Simulation summary

Si-doped ZnO (P63mc, 2.78% of Zn sites substituted, 1.2×10²¹ cm⁻³), periodically repeated neutral dopants, lattice constants fixed at the undoped r2SCAN values, no SOC; HSE06 on r2SCAN geometries (remark: not checked against measurements); host-core-aligned shift of the valence band maximum (VBM) with doping -0.026 eV; spectral weight PKm(k) of the valence band edge state 82 %; Si character of the VBM 0.0 %; shift of the conduction band minimum on doping, referenced to the host atomic cores -0.321 eV; band-unfolding weight of the CBM state 98 %; silicon character of the conduction band edge 1.0 %
heavily doped Si (Fd-3m) with As substituting for 1.56% of the host atoms (7.7×10²⁰ cm⁻³), periodically repeated neutral dopants, lattice constants fixed at the undoped r2SCAN values, no SOC; DFT-r2SCAN (remark: not checked against measurements); host-core-aligned shift of the valence band maximum (VBM) with doping -0.052 eV; spectral weight PKm(k) of the valence band edge state 99 %; As character of the VBM 1.6 %; shift of the conduction band minimum on doping, referenced to the host atomic cores -0.065 eV; band-unfolding weight of the CBM state 94 %; arsenic character of the conduction band edge 4.2 %
InAs (F-43m) with Sn on 1.56% of the In sites (2.8×10²⁰ cm⁻³), periodic array of neutral dopants, at the undoped r2SCAN+rVV10 lattice, no spin-orbit coupling; LAK on r2SCAN geometries (remark: not checked against measurements); host-core-aligned shift of the valence band maximum (VBM) with doping -0.020 eV; spectral weight PKm(k) of the valence band edge state 99 %; Sn character of the VBM 0.2 %; shift of the conduction band minimum on doping, referenced to the host atomic cores -0.059 eV; band-unfolding weight of the CBM state 97 %; tin character of the conduction band edge 1.8 %
heavily doped Si (Fd-3m) with B substituting for 0.781% of the host atoms (3.9×10²⁰ cm⁻³), periodically repeated neutral dopants, lattice constants fixed at the undoped r2SCAN values, no SOC; TASK on r2SCAN geometries (remark: not checked against measurements); host-core-aligned shift of the valence band maximum (VBM) with doping 0.051 eV; spectral weight PKm(k) of the valence band edge state 99 %; B character of the VBM 1.3 %; shift of the conduction band minimum on doping, referenced to the host atomic cores 0.038 eV; band-unfolding weight of the CBM state 100 %; boron character of the conduction band edge 0.3 %
P6₃mc phase of GaN with 2.08% of its gallium atoms replaced by tin (9.2×10²⁰ cm⁻³), periodically repeated neutral dopants, lattice constants fixed at the undoped r2SCAN values, no SOC; LAK on r2SCAN geometries (remark: not checked against measurements); host-core-aligned shift of the valence band maximum (VBM) with doping -0.034 eV; spectral weight PKm(k) of the valence band edge state 99 %; Sn character of the VBM 0.2 %; shift of the conduction band minimum on doping, referenced to the host atomic cores -0.134 eV; band-unfolding weight of the CBM state 98 %; tin character of the conduction band edge 3.1 %
4H-SiC (P63mc) with Sn on 1.56% of the C sites (7.6×10²⁰ cm⁻³), periodic array of neutral dopants, site beside 4 Si (hexagonal), at the undoped r2SCAN lattice, site symmetry 3m, no spin-orbit coupling; LAK on r2SCAN geometries (remark: not checked against measurements; another form is close in energy, and other methods may prefer it); host-core-aligned shift of the valence band maximum (VBM) with doping -0.140 eV; spectral weight PKm(k) of the valence band edge state 80 %; Sn character of the VBM 1.7 %; shift of the conduction band minimum on doping, referenced to the host atomic cores -0.054 eV; band-unfolding weight of the CBM state 92 %; tin character of the conduction band edge 2.4 %
F-doped ZnO (P63mc, 6.25% of O sites substituted, 2.6×10²¹ cm⁻³), periodically repeated neutral dopants, lattice constants fixed at the undoped r2SCAN values, no SOC; HSE06 on r2SCAN geometries (remark: not checked against measurements); host-core-aligned shift of the valence band maximum (VBM) with doping -0.037 eV; spectral weight PKm(k) of the valence band edge state 84 %; F character of the VBM 0.1 %; shift of the conduction band minimum on doping, referenced to the host atomic cores -0.424 eV; band-unfolding weight of the CBM state 98 %; fluorine character of the conduction band edge 1.7 %
2H-MoS2 (P63/mmc) doped on the S site to P/(P + S) = 6.25% (2.3×10²¹ cm⁻³), bulk layered host at its undoped r2SCAN+rVV10 lattice constants, regularly spaced neutral dopants, without spin-orbit effects; HSE06 on r2SCAN+rVV10 geometries (remark: not checked against measurements); host-core-aligned shift of the valence band maximum (VBM) with doping 0.468 eV; spectral weight PKm(k) of the valence band edge state 80 %; P character of the VBM 13 %; shift of the conduction band minimum on doping, referenced to the host atomic cores 0.062 eV; band-unfolding weight of the CBM state 95 %; phosphorus character of the conduction band edge 0.7 %
In2O3 (Ia-3) doped on In sites at an atomic ratio Hf/(Hf + In) = 6.25% (1.9×10²¹ cm⁻³), dopants: neutral and periodic, site neighbors: 6 O, lattice: undoped r2SCAN, site symmetry: 2, SOC: off; LAK on r2SCAN geometries (remark: not checked against measurements; another form is close in energy, and other methods may prefer it); host-core-aligned shift of the valence band maximum (VBM) with doping -0.097 eV; spectral weight PKm(k) of the valence band edge state 90 %; Hf character of the VBM 0.2 %; shift of the conduction band minimum on doping, referenced to the host atomic cores 0.087 eV; band-unfolding weight of the CBM state 98 %; hafnium character of the conduction band edge 1.5 %
silicon-doped InAs (F-43m) with a dopant concentration of 6.6×10²⁰ atoms/cm³ (3.7% of the arsenic replaced), neutral dopant repeated periodically, cell clamped at the dopant-free r2SCAN+rVV10 lattice, SO coupling ignored; DFT-r2SCAN (remark: not checked against measurements); host-core-aligned shift of the valence band maximum (VBM) with doping 0.116 eV; spectral weight PKm(k) of the valence band edge state 92 %; Si character of the VBM 5.5 %; shift of the conduction band minimum on doping, referenced to the host atomic cores 0.105 eV; band-unfolding weight of the CBM state 98 %; silicon character of the conduction band edge 1.1 %
heavily As-doped 4H-SiC (P6_3mc) with 2.08% substitution on the Si sublattice (1.0×10²¹ cm⁻³), neutral impurity under periodic boundary conditions, cubic-like (k) site surrounded by 4 C, site-symmetry group 3m, cell held at the undoped r2SCAN lattice, without spin-orbit coupling; DFT-r2SCAN (remark: not checked against measurements; another form is close in energy, and other methods may prefer it); host-core-aligned shift of the valence band maximum (VBM) with doping -0.033 eV; spectral weight PKm(k) of the valence band edge state 99 %; As character of the VBM 0.3 %; shift of the conduction band minimum on doping, referenced to the host atomic cores -0.057 eV; band-unfolding weight of the CBM state 99 %; arsenic character of the conduction band edge 4.0 %
In2O3 (Ia-3) with Al on 1.56% of the In sites (4.8×10²⁰ cm⁻³), periodic array of neutral dopants, site beside 6 O, at the undoped r2SCAN lattice, site symmetry -3, no spin-orbit coupling; LAK on r2SCAN geometries (remark: not checked against measurements; another form is close in energy, and other methods may prefer it); host-core-aligned shift of the valence band maximum (VBM) with doping 0.012 eV; spectral weight PKm(k) of the valence band edge state 97 %; Al character of the VBM 0.0 %; shift of the conduction band minimum on doping, referenced to the host atomic cores 0.008 eV; band-unfolding weight of the CBM state 100 %; aluminum character of the conduction band edge 0.4 %
Sc-doped ZnO (P63mc, 2.78% of Zn sites substituted, 1.2×10²¹ cm⁻³), periodically repeated neutral dopants, lattice constants fixed at the undoped r2SCAN values, no SOC; LAK on r2SCAN geometries (remark: not checked against measurements); host-core-aligned shift of the valence band maximum (VBM) with doping -0.027 eV; spectral weight PKm(k) of the valence band edge state 89 %; Sc character of the VBM 0.1 %; shift of the conduction band minimum on doping, referenced to the host atomic cores 0.024 eV; band-unfolding weight of the CBM state 99 %; scandium character of the conduction band edge 1.1 %
hafnium-doped R3m InGaZnO4 with a dopant concentration of 1.4×10²¹ cm⁻³ (11.1% of the zinc sites), crystalline, separate Ga and Zn layers, periodic dopants (q = 0), undoped r2SCAN cell, w/o SOC; TASK on r2SCAN geometries (remark: not checked against measurements); host-core-aligned shift of the valence band maximum (VBM) with doping -0.212 eV; spectral weight PKm(k) of the valence band edge state 69 %; Hf character of the VBM 0.3 %; shift of the conduction band minimum on doping, referenced to the host atomic cores -0.146 eV; band-unfolding weight of the CBM state 99 %; hafnium character of the conduction band edge 0.9 %
heavily doped Ge (Fd-3m) with Ga substituting for 1.56% of the host atoms (6.8×10²⁰ cm⁻³), periodic neutral impurities, r2SCAN lattice of the undoped host, spin-orbit coupling neglected, conduction band minimum taken at the L point; DFT-r2SCAN (remark: not checked against measurements); host-core-aligned shift of the valence band maximum (VBM) with doping 0.083 eV; spectral weight PKm(k) of the valence band edge state 98 %; Ga character of the VBM 2.3 %; shift of the conduction band minimum on doping, referenced to the host atomic cores 0.059 eV; band-unfolding weight of the CBM state 98 %; gallium character of the conduction band edge 1.0 %
SiGe:Sn (F-43m, [Sn] = 1.5×10²¹ cm⁻³, 6.25% of the Si sublattice), ordered alloy, neutral dopants in a periodic supercell, undoped r2SCAN lattice parameters, without SOC; TASK on r2SCAN geometries (remark: not checked against measurements); host-core-aligned shift of the valence band maximum (VBM) with doping 0.064 eV; spectral weight PKm(k) of the valence band edge state 97 %; Sn character of the VBM 5.8 %; shift of the conduction band minimum on doping, referenced to the host atomic cores 0.003 eV; band-unfolding weight of the CBM state 98 %; tin character of the conduction band edge 3.9 %
heavily Sb-doped 4H-SiC (P6_3mc) with 2.08% substitution on the Si sublattice (1.0×10²¹ cm⁻³), ordered array of neutral impurities on hexagonal (h) sites, 4 nearest-neighbor C, pure host's r2SCAN lattice, local symmetry 3m, spin-orbit coupling neglected; DFT-r2SCAN (remark: not checked against measurements; another form is close in energy, and other methods may prefer it); host-core-aligned shift of the valence band maximum (VBM) with doping -0.041 eV; spectral weight PKm(k) of the valence band edge state 99 %; Sb character of the VBM 0.7 %; shift of the conduction band minimum on doping, referenced to the host atomic cores -0.068 eV; band-unfolding weight of the CBM state 99 %; antimony character of the conduction band edge 7.6 %
monoclinic β-Ga2O3 (C2/m) with 4.17% of the Ga atoms replaced by Nb (1.6×10²¹ cm⁻³), periodic supercell, dopant charge state q = 0, site next to 6 O, undoped r2SCAN cell parameters, site point group m, SOC not included; DFT-r2SCAN (remark: not checked against measurements; dopant states pin the Fermi level, so the carrier count is an estimate); host-core-aligned shift of the valence band maximum (VBM) with doping -0.055 eV; spectral weight PKm(k) of the valence band edge state 97 %; Nb character of the VBM 0.1 %; valence-band-edge spin splitting ΔEv (minority − majority) 0.005 eV; shift of the conduction band minimum on doping, referenced to the host atomic cores 0.079 eV; band-unfolding weight of the CBM state 72 %
2H-WS2 (P63/mmc) with As on 6.25% of the S sites (2.3×10²¹ cm⁻³), bulk layered crystal, periodic array of neutral dopants, at the undoped r2SCAN+rVV10 lattice, no spin-orbit coupling; r2SCAN on r2SCAN+rVV10 geometries (remark: not checked against measurements); host-core-aligned shift of the valence band maximum (VBM) with doping 0.203 eV; spectral weight PKm(k) of the valence band edge state 93 %; As character of the VBM 6.0 %; shift of the conduction band minimum on doping, referenced to the host atomic cores 0.051 eV; band-unfolding weight of the CBM state 94 %; arsenic character of the conduction band edge 0.8 %
heavily Sn-doped 4H-SiC (P6_3mc) with 6.25% substitution on the Si sublattice (3.0×10²¹ cm⁻³), ordered array of neutral impurities on hexagonal (h) sites, 4 nearest-neighbor C, pure host's r2SCAN lattice, local symmetry 3m, spin-orbit coupling neglected; HSE06 on r2SCAN geometries (remark: not checked against measurements; another form is close in energy, and other methods may prefer it); host-core-aligned shift of the valence band maximum (VBM) with doping 0.142 eV; spectral weight PKm(k) of the valence band edge state 75 %; Sn character of the VBM 11 %; shift of the conduction band minimum on doping, referenced to the host atomic cores 0.078 eV; band-unfolding weight of the CBM state 95 %; tin character of the conduction band edge 4.6 %
La-doped ZnO (P63mc, 2.78% of Zn sites substituted, 1.2×10²¹ cm⁻³), periodically repeated neutral dopants, lattice constants fixed at the undoped r2SCAN values, no SOC; HSE06 on r2SCAN geometries (remark: not checked against measurements); host-core-aligned shift of the valence band maximum (VBM) with doping -0.015 eV; spectral weight PKm(k) of the valence band edge state 90 %; La character of the VBM 0.1 %; shift of the conduction band minimum on doping, referenced to the host atomic cores -0.076 eV; band-unfolding weight of the CBM state 94 %; lanthanum character of the conduction band edge 1.1 %
heavily Al-doped Si3Ge (P-4m2) with 6.25% substitution on the Ge sublattice (7.5×10²⁰ cm⁻³), ordered alloy, neutral dopants in a periodic supercell, undoped r2SCAN lattice parameters, without SOC; LAK on r2SCAN geometries (remark: not checked against measurements); host-core-aligned shift of the valence band maximum (VBM) with doping 0.106 eV; spectral weight PKm(k) of the valence band edge state 96 %; Al character of the VBM 2.5 %; shift of the conduction band minimum on doping, referenced to the host atomic cores 0.075 eV; band-unfolding weight of the CBM state 96 %; aluminum character of the conduction band edge 1.2 %
2H-MoS2 (P63/mmc) substitutionally doped with arsenic to 7.7×10²⁰ cm⁻³ (2.08% of the sulfur sites), bulk layered host at its undoped r2SCAN+rVV10 lattice constants, regularly spaced neutral dopants, without spin-orbit effects; r2SCAN on r2SCAN+rVV10 geometries (remark: not checked against measurements); host-core-aligned shift of the valence band maximum (VBM) with doping 0.076 eV; spectral weight PKm(k) of the valence band edge state 96 %; As character of the VBM 2.2 %; shift of the conduction band minimum on doping, referenced to the host atomic cores 0.018 eV; band-unfolding weight of the CBM state 97 %; arsenic character of the conduction band edge 0.2 %
2H-MoSe2 (P63/mmc) doped on the Se site to Br/(Br + Se) = 6.25% (2.0×10²¹ cm⁻³), bulk layered host at its undoped r2SCAN+rVV10 lattice constants, regularly spaced neutral dopants, without spin-orbit effects; r2SCAN on r2SCAN+rVV10 geometries (remark: not checked against measurements); host-core-aligned shift of the valence band maximum (VBM) with doping -0.058 eV; spectral weight PKm(k) of the valence band edge state 97 %; Br character of the VBM 0.4 %; valence-band-edge spin splitting ΔEv (minority − majority) 0.062 eV; shift of the conduction band minimum on doping, referenced to the host atomic cores -0.168 eV; band-unfolding weight of the CBM state 78 %
heavily Al-doped 4H-SiC (P6_3mc) with 6.25% substitution on the Si sublattice (3.0×10²¹ cm⁻³), ordered array of neutral impurities on hexagonal (h) sites, 4 nearest-neighbor C, pure host's r2SCAN lattice, local symmetry 3m, spin-orbit coupling neglected; DFT-r2SCAN (remark: not checked against measurements; another form is close in energy, and other methods may prefer it); host-core-aligned shift of the valence band maximum (VBM) with doping 0.217 eV; spectral weight PKm(k) of the valence band edge state 78 %; Al character of the VBM 5.7 %; shift of the conduction band minimum on doping, referenced to the host atomic cores 0.136 eV; band-unfolding weight of the CBM state 99 %; aluminum character of the conduction band edge 1.7 %
heavily P-doped 4H-SiC (P6_3mc) with 6.25% substitution on the C sublattice (3.0×10²¹ cm⁻³), ordered array of neutral impurities on hexagonal (h) sites, 4 nearest-neighbor Si, pure host's r2SCAN lattice, local symmetry 3m, spin-orbit coupling neglected; LAK on r2SCAN geometries (remark: not checked against measurements; another form is close in energy, and other methods may prefer it; its carriers are neither clearly free nor bound); host-core-aligned shift of the valence band maximum (VBM) with doping 0.327 eV; spectral weight PKm(k) of the valence band edge state 64 %; P character of the VBM 26 %
4H-SiC (space group P6₃mc) with 1.56% of the C atoms replaced by As (7.6×10²⁰ cm⁻³), ordered array of neutral impurities on hexagonal (h) sites, 4 nearest-neighbor Si, pure host's r2SCAN lattice, local symmetry 3m, spin-orbit coupling neglected; DFT-r2SCAN (remark: not checked against measurements; another form is close in energy, and other methods may prefer it); host-core-aligned shift of the valence band maximum (VBM) with doping 0.031 eV; spectral weight PKm(k) of the valence band edge state 93 %; As character of the VBM 4.5 %; shift of the conduction band minimum on doping, referenced to the host atomic cores -0.076 eV; band-unfolding weight of the CBM state 93 %; arsenic character of the conduction band edge 1.4 %
cubic SiC (3C, F-43m) with 3.7% of the silicon atoms replaced by tin (1.8×10²¹ cm⁻³), periodically repeated neutral dopants, lattice constants fixed at the undoped r2SCAN values, no SOC; TASK on r2SCAN geometries (remark: not checked against measurements); host-core-aligned shift of the valence band maximum (VBM) with doping 0.061 eV; spectral weight PKm(k) of the valence band edge state 88 %; Sn character of the VBM 5.3 %; shift of the conduction band minimum on doping, referenced to the host atomic cores 0.018 eV; band-unfolding weight of the CBM state 98 %; tin character of the conduction band edge 4.9 %
heavily doped Ge (Fd-3m) with Tl substituting for 0.781% of the host atoms (3.4×10²⁰ cm⁻³), periodic neutral impurities, r2SCAN lattice of the undoped host, spin-orbit coupling neglected, conduction band minimum taken at the L point; TASK on r2SCAN geometries (remark: not checked against measurements); host-core-aligned shift of the valence band maximum (VBM) with doping 0.115 eV; spectral weight PKm(k) of the valence band edge state 90 %; Tl character of the VBM 3.5 %; shift of the conduction band minimum on doping, referenced to the host atomic cores 0.025 eV; band-unfolding weight of the CBM state 97 %; thallium character of the conduction band edge 0.3 %
SnO2 (P42/mnm) with As on 4.17% of the Sn sites (1.1×10²¹ cm⁻³), periodic array of neutral dopants, at the undoped r2SCAN lattice, no spin-orbit coupling; LAK on r2SCAN geometries (remark: not checked against measurements); host-core-aligned shift of the valence band maximum (VBM) with doping 0.007 eV; spectral weight PKm(k) of the valence band edge state 99 %; As character of the VBM 0.0 %; shift of the conduction band minimum on doping, referenced to the host atomic cores -0.348 eV; band-unfolding weight of the CBM state 90 %; arsenic character of the conduction band edge 7.0 %
monoclinic β-Ga2O3 (C2/m) with 5.56% of the O atoms replaced by Cl (3.2×10²¹ cm⁻³), periodic array of neutral dopants, site beside 3 Ga (1 of them tetrahedral), at the undoped r2SCAN lattice, no spin-orbit coupling; TASK on r2SCAN geometries (remark: not checked against measurements); host-core-aligned shift of the valence band maximum (VBM) with doping 0.013 eV; spectral weight PKm(k) of the valence band edge state 87 %; Cl character of the VBM 6.7 %; shift of the conduction band minimum on doping, referenced to the host atomic cores -0.105 eV; band-unfolding weight of the CBM state 94 %; chlorine character of the conduction band edge 1.9 %
P6₃mc phase of ZnO with 1.39% of its zinc atoms replaced by magnesium (5.9×10²⁰ cm⁻³), periodically repeated neutral dopants, lattice constants fixed at the undoped r2SCAN values, no SOC; TASK on r2SCAN geometries (remark: not checked against measurements); host-core-aligned shift of the valence band maximum (VBM) with doping -0.013 eV; spectral weight PKm(k) of the valence band edge state 99 %; Mg character of the VBM 0.0 %; shift of the conduction band minimum on doping, referenced to the host atomic cores 0.028 eV; band-unfolding weight of the CBM state 100 %; magnesium character of the conduction band edge 0.2 %